DFT results

low-cristobalite SiO2(101) (single-silanol coverage: 4.9 nm⁻²), band of the symmetric C-H stretch of CH3 bonded to C (6 modes per cell) at the reacting site after the step O-H* + Hf(OiPr)4 → O-Hf(OiPr)3* + iPrOH, computational cell 1.6 nm² in area
functional: r2SCAN+rVV10
remark: such values missed their lab check in r2SCAN+rVV10; the product may have lower forms
harmonic wavenumber of the lowest mode in the band: 3007 cm-1
harmonic vibrational frequency of the band's highest mode: 3020 cm-1

hydroxylated α-Al2O3(0001) slab bearing 15.3 bridging OH per square nanometer of surface, band of the bend of OH bonded to two Al (the 3rd highest in wavenumber of 3 such; 4 modes per cell) at the reacting site after the step O-H* + O-MoF5* → (O)2MoF4* + HF (earlier: MoF6 binds at O-H and loses F as HF), computational cell 1.4 nm² in area
functional: r2SCAN+rVV10
remark: such values missed their lab check in r2SCAN+rVV10; the product may have lower forms
harmonic wavenumber of the lowest mode in the band: 803 cm-1
harmonic vibrational frequency of the band's highest mode: 836 cm-1